Simulation summary

| compound | space group | functional | enthalpy of formation [eV/atom] | expt. |
|---|---|---|---|---|
| ordered SrSmGa0.75Al0.25O4 | C2 | DFT (r2SCAN) | -3.08 | - |
| Mg2InN | P6_3/mmc | r2SCAN+rVV10 | -0.59 | - |
| NbCrC | P4/nmm | DFT (r2SCAN) | -0.39 | - |
| Bi16MoSb15Te47I | Cm | r2SCAN+rVV10 | -0.19 | - |
| KTa2MoSi6N12 | P-62m | DFT (r2SCAN) | -1.20 | - |
| CsAsF6 | R-3 | DFT (r2SCAN) | -2.64 | - |
| TlBiS2 | P6_3/mmc | DFT (r2SCAN) | -0.49 | - |
| Mn2ScTaO6 | P1 | r2SCAN+U | -2.94 | - |
| BeAl2SiN4 | Pmn2_1 | DFT (r2SCAN) | -1.49 | - |
| Co2C | Pnnm | DFT (r2SCAN) | 0.25 | formation enthalpy 16.7 kJ/mol (298 K) |
| Na12B3N7 | P1 | DFT (r2SCAN) | -0.45 | - |
| Mg2Pd6Si | Fm-3m | DFT (r2SCAN) | -0.58 | - |
| Li2MnO2 | Ibca | r2SCAN+U | -2.00 | - |
| ordered Sc0.25Al0.75N | Amm2 | hybrid DFT (HSE06) | -1.45 | - |
| Fe4Co3Si | R-3m | DFT (r2SCAN) | -0.25 | - |
| FeTi5Sn2O16 | C2/m | r2SCAN+U | -2.68 | - |
| tetragonal HfO2 | - | DFT (r2SCAN) | -3.75 | HfO2 (phase not stated): formation enthalpy -1140 kJ/mol (298 K) |
| MgAlSbTe | Pca21 | r2SCAN+rVV10 | -0.58 | - |
| ordered Hf0.5Zr0.375Ti0.125O2 | P1 | DFT (r2SCAN) | -3.68 | - |
| Ti2ZnBi | I4/mmm | DFT (r2SCAN) | -0.04 | - |
| ordered Ti3In0.5Ga0.5 | Pmma | DFT (r2SCAN) | -0.26 | - |
| HfTaSi | P-62m | DFT (r2SCAN) | -0.65 | - |
| CsCu8 | P-3m1 | r2SCAN+rVV10 | 0.09 | - |
| BaIr2O6 | P21/m | DFT (r2SCAN) | -1.36 | - |